Computed values

GGA-PBE gives CoCuAl (I4mm) a mean magnitude of the group velocity on the Fermi surface of 4.040 10⁵ m/s. SCAN gives Ta<sub>2</sub>ZnSi (Pmmm) a calculated bandgap of 0.00 eV. GGA-PBEsol predicts that NaAgCl<sub>2</sub> (P4/mmm) (+0.8% biaxial strain in the (110) plane) has a V/N of 21.0 Å3/atom. SevenNet-0 (machine-learned potential) gives LuKTe<sub>2</sub> (I4/mcm) (remark: without LO-TO splitting) a top zone-centre optical mode of 154 cm-1. GGA-PBEsol predicts that Co3Ir2Si10 (C2/m) has a mean density of states in a window of roughly ±0.4 eV centred on E<sub>F</sub> of 0.338 states/eV per atom. GGA-PBE gives AuGaSeTe (P3m1) (at 2 GPa) a mean density of states in a window of roughly ±0.2 eV centred on E<sub>F</sub> of 0.210 states/eV per atom and a mean magnitude of the group velocity on the Fermi surface of 2.871 10⁵ m/s. GGA-PBE gives Zr2Ti4NbN7 (R-3m) (+1.5% biaxial strain in the (0001) plane) a calculated bandgap of 0.00 eV. MACE-MPA-0 (machine-learned potential) gives HfAu<sub>2</sub> (I4/mmm) a lowest optical phonon frequency at Γ (imaginary shown as negative) of 96.15 cm-1. GGA-PBEsol predicts that TaSiC<sub>2</sub> (P3m1) (-1.2% biaxial strain in the (0001) plane) has a lattice strain perpendicular to the (0001) planes of 0.665 %. PET-OMat-S (machine-learned potential) gives TaWMo (P3m1) a V/N of 17.2 Å3/atom. r²SCAN predicts that Co<sub>2</sub>Au<sub>2</sub>In<sub>3</sub>Al<sub>3</sub> (Pm) (+2.4% biaxial strain in the (001) plane, other dimensions held) (remark: doubtful) has a mean density of states in a window of roughly ±0.2 eV centred on E<sub>F</sub> of 0.335 states/eV per atom. WC predicts that Zn<sub>3</sub>S<sub>2</sub>Se (Cm) (-2.4% uniaxial strain along [100], other dimensions held) has a calculated bandgap of 1.73 eV. r²SCAN gives K<sub>3</sub>LaI<sub>6</sub> (Fm-3m) (on the lattice of K3LaBr6) (remark: doubtful) a hole effective mass (harmonic mean over directions) of 1.016 m₀. r²SCAN predicts that RuWCN (P-6m2) (at 6 GPa) has a calculated bandgap of 0.00 eV. r²SCAN predicts that HfZrTiSiO<sub>8</sub> (P2) (-1% biaxial strain in the (100) plane) has a longest O bond length in the first coordination shell of 2.359 Å and a lattice strain perpendicular to the (100) planes of 1.145 %. Experimentally, MnI2 (P-3m1) has a density of 5 g/cm³ (given as specific gravity). rev-vdW-DF2 gives MnI<sub>2</sub> (manganese(II) iodide) (C2/m) a length of lattice vector a of 7.114 Å, a unit cell dimension b of 4.083 Å, a lattice parameter c of 6.745 Å, a density of 5.233 g/cc, an average nearest-neighbor distance of 2.876 Å and an interaxial angle β in the conventional cell of 90.19 °.